1. transition state of the gas-phase protolysis TiCpCl3 + HCl → TiCl4 + CpH, singlet path: ωB97X-D3(BJ) H-C distance (forming bond) 1.47 angstrom, H–C Mayer bond order (forming bond) 0.34
2. product complex of the gas-phase protolysis Ru(CH2CHCH2)2(cod) + CH3OH → Ru(CH2CHCH2)(CH3O)(cod) + CH3CHCH2, singlet; cod: 1,5-cyclooctadiene: ωB97X-D3(BJ) H–C separation for the bond created by the reaction 1.10 angstrom, H-C Mayer bond order (bond formed by the reaction) 0.96
3. transition state of the gas-phase silylation Hf(N(CH3)2)3Cp + SiH4 → Hf(N(CH3)2)3(SiH3) + CpH, singlet path: ωB97X-D3(BJ) H-C distance (forming bond) 1.22 angstrom, H–C Mayer bond order (forming bond) 0.62
4. product complex of the gas-phase protolysis TaCp(CO)4 + PH3 → Ta(PH2)(CO)4 + CpH, singlet: ωB97X-D3(BJ) H–C separation for the bond created by the reaction 1.10 angstrom, H-C Mayer bond order (bond formed by the reaction) 0.95
5. initial complex formed between AlH(CH3)2 and CH3SH in the gas phase before protolytic cleavage to AlH(CH3S)(CH3) and CH4, singlet: ωB97X-D3(BJ) H–C separation for the bond created by the reaction 3.26 angstrom, H-C Mayer bond order (bond formed by the reaction) 0.00